DFT results

2H-MoS₂ (P63/mmc) doped on the S site to Se/(Se + S) = 6.25% (2.3×10²¹ cm⁻³), bulk layered material, ordered neutral dopants, lattice constants fixed at pristine r2SCAN+rVV10 values, SOC neglected / LAK on r2SCAN+rVV10 geometries (remark: not checked against measurements) / E_K − E_c in the undoped host: 0.039 eV / doping-induced change in the K conduction-valley energy relative to the CBM: 0.059 eV